Calculated properties

Task: estimate the PET-OMat-S (machine-learned potential) result for Ge2Si [P3m1].
Answer: elastic constant C44 44.08 GPa, Voigt-Reuss-Hill Poisson ratio ν_VRH 0.202, empirical-model Hv 7.490 GPa, polycrystalline longitudinal elastic wave velocity v_l 5.589 km/s, aggregate shear-wave velocity V_S 3.416 km/s and Debye characteristic temperature from elastic data 397.4 K